| Crystal | Space group | Case | Functional | Remark | Result |
|---|---|---|---|---|---|
| Na3OsH7 | P42/mnm | - | DFT-r2SCAN | - | electric field gradient Vzz at Os -11.1 ×10²¹ V/m²; Os quadrupolar asymmetry parameter ηQ 0.64; abs(CQ) for Os 231 MHz; highest ν_NQR(Os) 123 MHz |
| BaBi2B4O10 | P21/c | vanadium substitutional on Bi, site 4e at 0.27 0.65 0.63, in the growth that favours it most | r2SCAN with HSE06 band edges | - | formation energy for EF in the middle of the band gap 1.68 eV |
| TiSn9O20 | C2/m | interstitial H | DD-RSH-CAM | further charges may be stable | donor ionization energy (1+/0) 0.60 eV |
| Ba5In2Al2IrO13Cl | P63/mmc | iridium-193 Mössbauer spectra | DFT-r2SCAN | - | quadrupole splitting ΔEQ of Ir -6.67 mm/s; electric field gradient Vzz at Ir -43.2 ×10²¹ V/m²; Ir quadrupolar asymmetry parameter ηQ 0.04 |
| AgIn2AsS2 | I-4m2 | N substitutional on S (N_S) | DD-RSH-CAM | further charges may be stable | acceptor ionization energy (0/1−) 0.61 eV; charge-state transition level (0/1−) under the CBM 0.38 eV |
| Hf3O3N2 | Cmcm | Nb substitutional on Hf (Nb_Hf), site 8f at 0 0.14 0.56, in the growth that favours it most | r2SCAN with HSE06 band edges | further charges may be stable | formation energy E_f of the defect with charge +1 for a Fermi level at the top of the valence band -1.55 eV; formation energy E_f of the defect with charge 0 for a Fermi level at the top of the valence band 1.65 eV; formation energy E_f of the defect with charge -1 for a Fermi level at the top of the valence band 5.21 eV; formation energy E_f of the defect with charge -2 for a Fermi level at the top of the valence band 9.38 eV; formation energy E_f of the defect with charge -3 for a Fermi level at the top of the valence band 13.51 eV |
| Sr4PaN4 | C2/m | - | r2SCAN+rVV10 shifted to the HSE06 gap | - | principal refractive index at 589 nm (5° from b) 2.93; refractive index for 589 nm light polarised at an angle of 13° to the a-axis 3.08; principal index of refraction at λ = 589 nm with vibration direction 43° from c 3.25 |
| Ti2FePtSb2 | I-42d | electrons | HSE06 + spin-orbit coupling | - | absolute Seebeck coefficient S(T = 600 K) at doping level N = 1e+18 cm⁻³ -798 μV/K; absolute Seebeck coefficient S(T = 600 K) at doping level N = 1e+19 cm⁻³ -600 μV/K; absolute Seebeck coefficient S(T = 600 K) at doping level N = 1e+20 cm⁻³ -402 μV/K; absolute Seebeck coefficient S(T = 600 K) at doping level N = 1e+21 cm⁻³ -211 μV/K |
| CsRbEu2Bi2 | P4mm | - | r2SCAN+U | - | Weiss temperature θW -20 K |
| Hg2BeTe3 | Cmc21 | - | r2SCAN+rVV10 | - | electric field gradient Vzz at Hg 2.08 ×10²¹ V/m²; Hg quadrupolar asymmetry parameter ηQ 0.96; abs(CQ) for Hg 19.5 MHz; highest ν_NQR(Hg) 11.1 MHz |
| Fe2MnAl | P4/mmm | - | r2SCAN + spin-orbit coupling | - | magnetic anisotropy energy density -0.47 MJ/m³; E_MCA -0.049 meV per magnetic atom |
| MgAu(110) deposited on B(10-11) | - | - | r2SCAN+rVV10 | this method failed a lab check: work of separation | W_sep 2.55 J m-2 |
| Y3PtCu3 | Imm2 | - | DFT-r2SCAN | - | electric field gradient Vzz at Pt 23.0 ×10²¹ V/m²; Pt quadrupolar asymmetry parameter ηQ 0.42 |
| Ba2ScO3F | I4mm | La substitutional on Ba (La_Ba), site 2a at 0 0 0.28, in the growth that favours it most | r2SCAN with HSE06 band edges | further charges may be stable | formation energy E_f of the defect with charge +1 for a Fermi level at the top of the valence band -3.18 eV; formation energy E_f of the defect with charge -1 for a Fermi level at the top of the valence band 6.61 eV |
| OsBr2F2 | Cmmm | osmium-189 Mössbauer spectra | r2SCAN+rVV10 | - | quadrupole coupling eQV_zz at the Os site 3.13 mm/s; electric field gradient Vzz at Os 4.39 ×10²¹ V/m²; Os quadrupolar asymmetry parameter ηQ 0.87 |
| AuInP2 | C2/m | - | DFT-r2SCAN | - | electric field gradient Vzz at Au -36.9 ×10²¹ V/m²; Au quadrupolar asymmetry parameter ηQ 0.23; abs(CQ) for Au 488 MHz; highest ν_NQR(Au) 246 MHz |